Simulation summary

1. Ta3WRu2, film, in (101) orientation,, approximately 9 Å thick, {310} in cubic notation, with cobalt replacing the outermost ruthenium: GGA-PBEsol magnetic moment per atom 0.0 μ_B/atom
2. double perovskite In2MnNiO6(010) surface, 10.6 Å thin film: r²SCAN magnetic moment per atom 0.5 μ_B/atom
3. WCo(11-20) surface in R-3m, #166, 6.7 Å thin film: HSE magnetic moment per atom 0.9 μ_B/atom
4. TmCo2Ge2 in I4/mmm, #139: GGA-PBEsol magnetic moment per atom 0.3 μ_B/atom
5. CoPtNi2Al2(110) surface in P4mm, #99, 6.0 Å thin film: SOGGA magnetic moment per atom 0.2 μ_B/atom
6. CoPdNi2 in R3m, (11-20) surface, 7.7 Å film: GGA-PBEsol magnetic moment per atom 0.9 μ_B/atom
7. KOsF6(11-20) surface in R-3, #148, 7.5 Å thin film: GGA-PBEsol magnetic moment per atom 0.4 μ_B/atom
8. Co3Pd, (0001) film, about 8 Å thick, with Ni for the outermost Pd: LDA magnetic moment per atom 1.4 μ_B/atom